DFT results

Calculations on an In atom (with a share of the trapped electrons; neighbours O at 2.03, 2.19 and 2.20 Å; nearest metal In at 2.77 Å; 1.98 Å from the defect) at an O vacancy (charge 0; the missing O was bonded to 3 In and 1 Zn; nearest metals In at 1.5 Å, In at 2.0 Å, Zn at 2.8 Å, In at 2.8 Å and In at 3.3 Å) in amorphous InGaZnO4 of low density (5.24 g/cm³) with HSE06 on r²SCAN geometries (remark: such values missed their lab check, which had only other elements; a learned potential made the glass) yield a C_Q(¹¹⁵In) of -425 MHz and an EFG asymmetry parameter η of 0.15.